With DFT (r2SCAN), we obtain for Mn<sub>2</sub>GeO<sub>6</sub> (space group P-42<sub>1</sub>m) a mass density of 5.57 g/cm3, an energy above the lowest-energy combination of other phases of 4 meV/atom and a cohesion energy of 4.98 eV per atom.

Calculations on CsPtAs3 (space group Cmcm) with r2SCAN+rVV10 yield a volume of 34.5 Å³ per atom.